optB86b-vdW on r²SCAN geometries gives Hf solute in cubic Sc-Al compound ScAl (Pm-3m) (element-rich limits at μ_i = μ_i(pure element) or where a vacancy formation energy reaches zero, other compounds neglected) (remark: the same calculation in r2SCAN missed its lab check; this route is in doubt) an equilibrium activation energy for diffusion by the Sc vacancy mechanism, relative to its most stable site (Sc-rich limit) of 3.40 eV and an activation energy for Sc-vacancy-mediated diffusion at equilibrium under Al-rich conditions, referenced to the most stable site of 1.83 eV.